r2SCAN gives Hf3 Pt5 [No. 123] a bulk modulus of 204 GPa.